First-principles data

the aqueous cleavage of the Si-O bond of SiF3-OB(OH)2 (a cluster model of borosilicate glass) by OH⁻, 3 further explicit waters, etchant at 1 mol/L, associative path | DLPNO-CCSD(T)/CBS//B3LYP-D4 plus ωB97M-V/SMD solvation (remark: this method missed its lab check) | Gibbs free energy barrier at 25 °C (largest rise from the reactants or any preceding minimum) 78.3 kJ/mol | log10 of the pseudo-first-order Eyring rate constant per bond in s⁻¹ at 25 °C and 1 mol/L etchant -0.9
non-crystalline In–Ga–Zn oxide with [In]:[Ga]:[Zn] = 1:2:1, Ga atom (bonded to 5 O; 3.79 Å from the defect) at an O vacancy (charge 0; the missing O was bonded to 1 In, 2 Ga and 1 Zn; nearest metals In at 1.4 Å, Ga at 1.8 Å, Zn at 2.5 Å, Ga at 2.5 Å and Ga at 3.5 Å) | r2SCAN meta-GGA (remark: such values missed their lab check; a learned potential made the glass) | ⁷¹Ga quadrupolar coupling constant C_Q -10.0 MHz | η_Q 0.51
o-HfO2 (Pca2_1), F interstitial defect (F_i), atoms exchanged with reservoirs of the pure elements | r2SCAN with HSE06 band edges (remark: a lower state may be missing; not checked against measurements) | defect formation energy at mid-gap -1.67 eV | ground-state defect charge for E_F − E_V = E_g/2 -1 e
an isolated pair of neutral N and Nb atoms, lowest electronic state found, spin-unrestricted | scalar-relativistic LDA (remark: unlike r2SCAN's) | net number of unpaired electrons at 0.5 Å 0.00 | net number of unpaired electrons at 0.8 Å 2 | net number of unpaired electrons at 0.9 Å 2 | net number of unpaired electrons at 1 Å 2
bare NiSi(010), in the setting Pnma, whose b is the shortest axis, surface Si atom (bonded to 4 Ni and Si, and to O of the adsorbate; 0.1 Å above the adsorbate-free surface's top heavy atom; one of 2 alike) beside reacted acetic acid (split into C2H3O (on Ni and Si) and OH (on Si)), coverage 0.89 per nm² | r2SCAN ΔSCF on r2SCAN+rVV10 geometries (remark: its lab check passed, but had no case like this; the thin slab distorts; the surface is metastable, as it has a lower form; other products may be lower) | Si 2p3/2 BE (vs. E_F, one-point calibration to experiment) 99.74 eV | Si 2p3/2 core-level shift with respect to the substrate line 0.17 eV | Si 2p3/2 initial-state shift vs. the substrate line -0.09 eV | final-state component of the Si 2p3/2 CLS (referenced to the substrate line) 0.26 eV
non-crystalline In–Ga–Zn oxide with [In]:[Ga]:[Zn] = 2:2:1, O atom (bonded to 2 In, 1 Ga and 1 Zn at 1.92 to 2.29 Å), pristine structure from quench run 5 | LAK on r2SCAN geometries (remark: such values missed their lab check; a learned potential made the glass) | ¹⁷O quadrupole coupling constant (C_Q) -2.34 MHz
exchange reaction BBr3(g) + SiH2Cl2(g) → BBr2Cl(g) + SiH2BrCl(g) | ωB97X-D3(BJ) | B–Br bond distance (reacting bond, first reactant) 1.89 Å | Mayer bond order (MBO) of the reactive B–Br bond in the first reactant 1.38 | Hirshfeld charge of B in the first reactant 0.09 e | length of the silicon–chlorine bond that reacts in the second reactant 2.04 Å | Mayer bond order in reactant 2 of the Si–Cl bond involved in the reaction 1.18 | q_Hirshfeld(Si) in reactant 2 0.35 e
ZrO2 (P42/nmc), interstitial Cr | r2SCAN with HSE06 band edges (remark: a lower state may be missing; less sure for a partly filled d or f shell; a charge may not be stable; the host's gap may be too narrow) | (2+/3+) defect level above the top of the valence band 3.73 eV | (2+/3+) defect level below the bottom of the conduction band 1.98 eV | (1+/2+) defect level above the top of the valence band 3.96 eV | (1+/2+) defect level below the bottom of the conduction band 1.75 eV